formula & method & remark & result \\
\hline
the Σ17 (530)[001] symmetric tilt grain boundary in rock-salt MgO & r²SCAN & not checked against measurements; a lower structure may exist & work of separation relative to the crystal's relaxed free surfaces 2.07 J m⁻² \\
twin boundary on (20$\bar{2}$3) in WC-type TaN & r²SCAN & not checked against measurements; a lower structure may exist & work of separation relative to the crystal's relaxed free surfaces 4.17 J m⁻² \\
(31$\bar{4}$4) twin boundary in Mg-type Re & r²SCAN & not checked against measurements; may depend on the cell's size & work of separation relative to the crystal's relaxed free surfaces 5.79 J m⁻² \\
Σ5 (001) twist grain boundary in diamond-cubic C & r²SCAN & not checked against measurements & work of separation relative to the crystal's relaxed free surfaces 12.91 J m⁻²; bulk work of separation W$_{sep}$ for the same planes as the GB 17.80 J m⁻² \\